Simulation summary

| crystal | space group | system | functional | remark | result |
|---|---|---|---|---|---|
| ThGeTe₄ | No. 36 | - | HSE06+D3 | - | average volume per atom 30.8 Å^3/atom |
| NbWCN | Pmm2 | - | DFT (r2SCAN) | - | average volume per atom 10.7 Å^3/atom |
| Ba₃CaMoO₇ | No. 11 | gap: G0W0, wavelength: 589, thickness: 500 | G₀W₀@r²SCAN | - | theoretical G0W0 band gap used for the scissor correction of the spectrum 3.69 eV |
| Ge2BrCl3 | Pc | - | optB86b-vdW | - | crystal density 3.49 g cm⁻³; energy above the lowest-energy combination of other phases 27 meV/atom |
| Janus SnSeS | - | - | DFT (r2SCAN) | - | high-frequency dielectric constant 7.90 |
| Na₂TlSbS₃ | No. 198 | - | hybrid DFT (HSE06) | - | theoretical direct band gap 2.49 eV; bandgap calculated with spin–orbit coupling (SOC) 2.06 eV |
| SrAuAl | No. 198 | - | anisotropic Eliashberg theory in r²SCAN | - | Tc (anisotropic Eliashberg, r2SCAN) 0.0 K |
| TaBr₂F₂ | No. 71 | - | rev-vdW-DF2 | - | average volume per atom 21.7 Å^3/atom |
| orthorhombic indium monosulfide | No. 58 | - | r²SCAN with independent particles and rev-vdW-DF2's gap | - | electronic contribution to the relative permittivity at the independent-particle level 10.16; polarization-dependent absorption edge shift 0.42 eV |
| TlGaTe₂ (thallium gallium telluride) | No. 140 | - | DFT (r2SCAN) | - | high-frequency dielectric constant 11.75 |
| HoCuS2 | P3m1 | temperature: 300, carriers: holes, doping: 19 | r²SCAN's bands with HSE06's correction to the gap (with spin-orbit coupling) | 4f levels left out | bandgap calculated with spin–orbit coupling (SOC) 2.23 eV |
| Rb₃TaO₄ | No. 31 | - | r²SCAN+rVV10 | - | crystal density 4.38 g cm⁻³; crystal binding energy relative to isolated atoms 5.19 eV/atom |